First-principles data

r²SCAN gives Ru2N (Pnnm) a density of 10.41 g/cm³, a mean distance to the nearest neighbour of 1.968 Å, a lattice constant a of 4.952 Å, a lattice constant b of 4.971 Å, a lattice constant c of 2.802 Å and a mean distance from the N site to its 6 nearest neighbours of 2.045 Å.
r²SCAN predicts that LaSc3S4 (Pm-3m) (-0.75% biaxial strain in the (001) plane) has a density of 4.194 g/cm³, a mean distance to the nearest neighbour of 2.701 Å, a shortest distance from S to its first shell of neighbours of 2.701 Å, a longest distance from S to its first shell of neighbours of 2.727 Å and a strain normal to the (001) plane of 0.190 %.